Simulation summary

compound & space group & case & theory & remark & substitutional energy [eV] \\
\hline
Y2IrNi3As4 & P-4m2, no. 115 & substitutional lead impurity at the arsenic site (site 1 of 3), substituted fraction x = 1/16 & PET-OMat-S (machine-learned potential) & - & 1.97 \\
Ba4Ti3O10 & Fmm2, no. 42 & substitutional phosphorus impurity at the oxygen site (site 2 of 4), substituted fraction x = 1/20 & PBEsol & - & 5.60 \\
H2MnPCO6 & C2/m, no. 12 & substitutional arsenic impurity at the phosphorus site, substituted fraction x = 1/4 & TM & doubtful: it includes the strain energy of another functional's geometry & 3.71 \\
Mg3Pt12Ag & P4/mmm, no. 123 & substitutional lithium impurity at the magnesium site (site 1 of 2), substituted fraction x = 1/6 & r²SCAN & - & 0.81 \\
MoPd12Sn3 & P4/mmm, no. 123 & substitutional antimony impurity at the tin site (site 1 of 2), substituted fraction x = 1/6 & r²SCAN & - & 0.61 \\
magnesium difluoride & Pbcn, no. 60 & substitutional silver impurity at the magnesium site, substituted fraction x = 1/8 & WC & doubtful: it includes the strain energy of another functional's geometry & 8.10 \\
YAu2Al4Si & P4/nmm, no. 129 & substitutional platinum impurity at the gold site (5-fold site), substituted fraction x = 1/8 & PET-OMAD-S (machine-learned potential) & - & -1.49 \\
Ga5Al3As8 & R3m, no. 160 & substitutional lead impurity at the aluminum site (site 2 of 3), substituted fraction x = 1/9 & r²SCAN+rVV10 & - & 2.34 \\
Hf2Ni9Al & P4/mmm, no. 123 & substitutional gold impurity at the nickel site (site 3 of 4), substituted fraction x = 1/36 & r²SCAN & - & 0.33 \\
half-Heusler TiNiSb & - & substitutional platinum impurity at the nickel site, substituted fraction x = 1/8 & PET-OMat-S (machine-learned potential) & - & -0.34 \\
SrCu2AsSb & P4/nmm & Bi substituting for Sb, 1 in 8 & SevenNet-l3i5 (machine-learned potential) & - & 0.41 \\
NbTi5Si6 & Immm, no. 71 & substitutional aluminum impurity at the silicon site (site 1 of 3), substituted fraction x = 1/12 & HSE06 & - & 0.25 \\
HfTi3C2N2 & P4/mmm, no. 123 & substitutional tin impurity at the titanium site (next to 4 C and 2 N), substituted fraction x = 1/12 & MS2 & doubtful: it includes the strain energy of another functional's geometry & 5.87 \\
Zr2Al2Si2C5 & R-3m, no. 166 & substitutional oxygen impurity at the carbon site (4-fold site), substituted fraction x = 1/15 & r²SCAN & - & -2.59 \\
In3AlN3As & P3m1, no. 156 & substitutional sulfur impurity at the arsenic site, substituted fraction x = 1/4 & r²SCAN+rVV10 & - & -1.69 \\
HfNiAuAl & P-3m1, no. 164 & substitutional zirconium impurity at the hafnium site, substituted fraction x = 1/8 & MS-PBEl & doubtful: it includes the strain energy of another functional's geometry & -0.11 \\